DFT results

Crystal	Case	Functional	Remark	Result
clean W(110)	reaction C2H5S* → C2H4 + SH* at a full inhibitor layer of diethyl sulfide (bound by Et2S → C2H5S* + C2H5*; 2.7 per nm²), in-plane cell area 1.48 nm²	RPBE//r2SCAN+rVV10	r2SCAN+rVV10 missed its lab check on layers' densities and losses; a higher saddle may lie on the way	ΔE‡ 1.58 eV
fluorinated β-Ga2O3(010), with 11.6 F per nm²	ligand transfer F* + NbCl5 → Cl* + NbFCl4, which hands Cl to a top Ga atom (originally bonded to 3 F and 2 O), 1.37 nm² cell	rev-vdW-DF2//r2SCAN+rVV10	r2SCAN+rVV10 missed its lab check on barriers; a higher saddle may lie on the way; a lower path may exist; the surface is metastable, as it has a lower form	activation energy from the adsorbed state 0.50 eV; transition state energy with respect to the separated reactants -1.11 eV; reverse barrier from the adsorbed products 0.06 eV
otherwise clean GaAs(001)-c(4×4)α	reaction C2H5* → H* + C2H4(g) (β-hydride elimination; the group's β H atom goes to a surface Ga atom that is two bonds from its site) at the two atoms of one dimer (Ga-C2H5 and bare As), the dimer is the middle one of its block, 1.28 nm² cell	r2SCAN+rVV10	not checked against measurements; a lower path may exist	E_act 1.67 eV; reverse barrier from the adsorbed products 0.46 eV; overall kinetic barrier for reaction and desorption (largest cumulative climb between any state and a later one) 1.84 eV
methylated amorphous SiO₂ as a model for SiOCH, with 2.8 Si–CH₃ nm⁻² and 1.4 OH nm⁻²	reaction CH3O3S* + H2 → MeSO3H + H* at a full inhibitor layer of methanesulfonic acid (bound by MeSO3H + OH* → CH3SO3* + H2O; 0.7 per nm²), in-plane cell area 1.45 nm²	r2SCAN+rVV10	this method missed its lab check on layers' densities and losses; one patch of a glass that a learned potential made; the slab may have a lower form	activation barrier from the adsorbed state 1.77 eV; ETS relative to the separated reactants 1.70 eV; reaction energy from the separated reactants to the adsorbed products 0.82 eV; reaction energy from the separated reactants to the separated products 1.34 eV; by-product desorption energy 0.52 eV
Si(001)-2×1:H (otherwise fully H-covered) at −3.0% in-plane strain	reaction Cl* + H* → HCl(g) (recombinative desorption) at the two atoms of one dimer (Si-Cl and Si-H), in-plane supercell area 2.22 nm²	RPBE//r2SCAN+rVV10	r2SCAN+rVV10 missed its lab check on barriers; the saddle may be that of another motion	E_act 2.48 eV; reverse barrier from the adsorbed products -0.01 eV; overall kinetic barrier for reaction and desorption (largest cumulative climb between any state and a later one) 2.49 eV
OH-terminated amorphous HfO₂ (6.7 OH nm⁻²)	reaction EtI → I* + C2H5* (EtI = iodoethane), in-plane cell area 1.19 nm²	ωB97M-V//r2SCAN+rVV10	r2SCAN+rVV10 missed its lab check on barriers; one patch of a glass that a learned potential made	activation barrier from the adsorbed state 1.32 eV; ETS relative to the separated reactants 0.40 eV
H-passivated Si(001)-(2×1) with +1.5% biaxial in-plane strain	reaction C (second layer) + Si (top layer) → C (top layer) + Si (second layer) (direct exchange between the top two layers; the two bonded atoms swap places directly, with no adatom or vacancy to help), in-plane supercell area 2.44 nm²	RPBE//r2SCAN+rVV10	not checked against measurements	E_act 2.99 eV; activation energy for the back reaction 3.56 eV
LaF₃(0001) slab	ligand transfer F* + SiHCl(CH3)2 → Cl* + SiHF(CH3)2, which hands Cl to a top La atom (originally bonded to 9 F), 1.33 nm² slab cell	rev-vdW-DF2//r2SCAN+rVV10	r2SCAN+rVV10 missed its lab check on barriers	activation energy from the adsorbed state 0.61 eV; transition state energy with respect to the separated reactants 0.13 eV; reverse barrier from the adsorbed products 0.21 eV